First-principles data

r2SCAN gives ZrMnAu4 (P4/mmm) a μ_0M of 0.42 T and a P(E_F) of 4 %.
r2SCAN predicts that Fe₂Mn₇Zr₃ (R3̄m) has a μ_0M of 0.61 T and a P(E_F) of -12 %.
r2SCAN gives CeSc3S6 (P21/m) a μ_0M of 0.056 T.
r2SCAN predicts that CoPt3 (Imm2) has a μ_0M of 0.67 T and a P(E_F) of -42 %. Measurements on CoPt3 (Pm-3m) find a saturation magnetisation of 0.377 T.
r2SCAN+U+rVV10 predicts that MnCuKCl₅ (C2/c) has a μ_0M of 0.24 T.
r2SCAN+U+rVV10 gives TiIn₂TlI₆ (P1) a μ_0M of 0.028 T.
r2SCAN gives Na4Ce3MnS8 (R-3m) a μ_0M of 0.22 T and a P(E_F) of 100 %.
r2SCAN predicts that Ni₄FeHf (F4̄3m) has a μ_0M of 0.65 T and a P(E_F) of -17 %.
r2SCAN gives Sc2AgAl3 (Fmmm) a μ_0M of 0.031 T and a P(E_F) of -5 %.
r2SCAN predicts that NiFeB (Ima2) has a μ_0M of 1.21 T and a P(E_F) of -56 %.
r2SCAN+rVV10 predicts that RbUSe2 (P63/mmc) has a μ_0M of 0.28 T and a P(E_F) of 100 %.
r2SCAN gives V₂ULi₃S₆ (C2/m) a μ_0M of 0.39 T.